We ran DFT-r2SCAN on cubic GaAuTi [F-43m, No. 216] and found that its Ga 4p PDOS per atom integrated over occupied states is 2.7 and its normalized first moment of the occupied Ga 4p projected density of states about the VBM is -2.38 eV. When triclinic Al3Zn2Au5 [P-1, No. 2] is calculated with DFT-r2SCAN, the Au 5d PDOS per atom integrated over occupied states is 9.7, the Au 5d-band center vs. EF (occupied states) is -5.37 eV, the Zn 3d PDOS per atom integrated over occupied states is 10, the Zn 3d-band center vs. EF (occupied states) is -7.75 eV, the Al 3p PDOS per atom integrated over occupied states is 2.5 and the Al 3p-band center vs. EF (occupied states) is -4.35 eV. We ran DFT-r2SCAN on Co3In4 [R-3m] and found that its Co 3d PDOS per atom integrated over occupied states is 7.9, its Co 3d-band center vs. EF (occupied states) is -1.86 eV, its In 5s PDOS per atom integrated over occupied states is 1.1, its In 5s-band center vs. EF (occupied states) is -6.33 eV, its In 5p PDOS per atom integrated over occupied states is 2.3 and its In 5p-band center vs. EF (occupied states) is -3.75 eV. We ran DFT-r2SCAN on rhombohedral OsTlF6 [R-3m, No. 166] and found that its Tl 6s PDOS per atom integrated over occupied states is 2.0, its normalized first moment of the occupied Tl 6s projected density of states about the VBM is -2.48 eV, its Tl 6p PDOS per atom integrated over occupied states is 0.3, its normalized first moment of the occupied Tl 6p projected density of states about the VBM is -4.00 eV, its Os 5d PDOS per atom integrated over occupied states is 5.0 and its normalized first moment of the occupied Os 5d projected density of states about the VBM is -4.38 eV. When tetragonal RhMnCaAs2 [I-4m2, No. 119] is calculated with DFT-r2SCAN, the As 4p PDOS per atom integrated over occupied states is 4.0 and the As 4p-band center vs. EF (occupied states) is -4.02 eV. We ran DFT-r2SCAN on tetragonal aluminum orthovanadate [I-4, No. 82] and found that its Al 3p PDOS per atom integrated over occupied states is 0.6, its normalized first moment of the occupied Al 3p projected density of states about the VBM is -3.05 eV, its V 3d PDOS per atom integrated over occupied states is 2.9, its normalized first moment of the occupied V 3d projected density of states about the VBM is -3.21 eV, its O 2p PDOS per atom integrated over occupied states is 4.9 and its normalized first moment of the occupied O 2p projected density of states about the VBM is -2.07 eV. When Mg2Cd3Se5 [I-4m2] is calculated with r²SCAN+rVV10, the Cd 4d PDOS per atom integrated over occupied states is 10, the normalized first moment of the occupied Cd 4d projected density of states about the VBM is -7.61 eV, the Se 4p PDOS per atom integrated over occupied states is 5.3 and the normalized first moment of the occupied Se 4p projected density of states about the VBM is -1.78 eV. We ran r²SCAN+U+rVV10 on trigonal VSnRbCl6 [P312, No. 149] and found that its Rb 4p PDOS per atom integrated over occupied states is 6.0, its normalized first moment of the occupied Rb 4p projected density of states about the VBM is -10.06 eV, its Sn 5s PDOS per atom integrated over occupied states is 1.9, its normalized first moment of the occupied Sn 5s projected density of states about the VBM is -4.83 eV, its Sn 5p PDOS per atom integrated over occupied states is 1.3 and its V 3d PDOS per atom integrated over occupied states is 3.4.